formula; system; functional; remark; result
AlI3 adsorbed on Al-terminated γ-TiAl(110) precovered with 17.5 Al per nm²; in-plane cell area 1.37 nm²; rev-vdW-DF2; -; "shortest Al-Al bond length at the adsorbate/surface interface 2.53 angstrom; smallest bond length between I of the adsorbate and Al of the surface 2.74 angstrom; longest Al-I bond length in the adsorbate 2.73 angstrom"
aqueous reaction step CH3C(O)OOH + SiF3(Si(GeH3)2(SiH3)) → CH3COOH + SiF3(OSi(GeH3)2(SiH3)); undissociated solutes at 1 mol L⁻¹ in pure water, no explicit solvent molecules; r2SCAN-D4/SMD//B3LYP-D4; checked against only a few measurements; ΔG at 25 °C -485.7 kJ mol⁻¹
clean Mo(110) surface; "C atom (bonded to H and 2 C, and to Mo of the surface; C-C 1.49 Å, C-surface Mo 2.09 Å; one of 2 alike) of intact adsorbed Mo(C6H6)2, adsorbed at an areal density of 0.89/nm²"; r2SCAN ΔSCF on r2SCAN+rVV10 geometries; "its lab check passed, but had no case like this; partly dissociated, with a bond stretched by over 18%"; EB(C 1s) (EF = 0, calibrated to one experimental line) 283.80 eV
amorphous In-Ga-Zn oxide (In:Ga:Zn = 1:4:1); O atom (neighbours Ga at 1.84 Å (which has 4 O), Ga at 1.87 Å (4 O), Zn at 2.00 Å (4 O), In at 2.34 Å (5 O)), defect-free, quenched sample 5; r2SCAN ΔSCF; "not checked against measurements; a learned potential made the glass"; O 1s chemical shift in binding energy, referenced to the average of all O sites in the defect-free film 0.93 eV
amorphous ternary oxide containing indium and gallium in a mole ratio of 1 to 5; O atom (bonded to 3 Ga at 1.86 to 2.18 Å), quenched sample no. 3, free of defects; HSE06 on r2SCAN geometries; "such values missed their lab check; a learned potential made the glass"; ¹⁷O quadrupole coupling constant (C_Q) 5.77 MHz
yttrium aluminum garnet (Y3Al5O12); substitutional strontium impurity at the yttrium site; DD-RSH-CAM; "a charge may not be stable; the carriers may be the host's own; the host's gap may be too wide; this method missed its lab check"; "trap level Et − Ev (+1/0) 2.05 eV; donor ionization energy (+1/0) 6.03 eV"
P migration along the fcc Cu Σ11 (113)[1-10] symmetric tilt GB; -; r2SCAN meta-GGA; this method missed its lab check; "migration barrier of the P_Cu–V_Cu complex in the [1-10] direction 0.57 eV; migration barrier of the P_Cu–V_Cu complex in the [33-2] direction 0.80 eV; Em(P_i) along [1-10], interstitial or interstitialcy 1.42 eV; Em(P_i) along [33-2], interstitial or interstitialcy 1.61 eV"
AlN (P63mc) with Y on 2.78% of the Al sites (1.3×10²¹ cm⁻³); periodic array of neutral dopants, at the undoped r2SCAN lattice, no spin-orbit coupling; r2SCAN meta-GGA; not checked against measurements; number of itinerant carriers in the host bands per dopant 0.00